When RhRbS2 in R-3m, No. 166 is calculated with r2SCAN+rVV10, the volume is 21 Å^3/atom.
We ran PBEsol on AlLa3 in Pm-3m, No. 221 (compare: structure) and found that its V_PBEsol is 29.12 Å^3/atom and its PBEsol formation enthalpy ΔHf at 0 K is -0.195 eV/atom.
We ran r2SCANh on PbZn16Ge8Si7As32 in P-4, No. 81 and found that its calculated band-gap energy is 1.4 eV.
We ran r2SCAN on ZnCuY in Pnma, No. 62 and found that its enthalpy of formation is -0.3 eV/atom.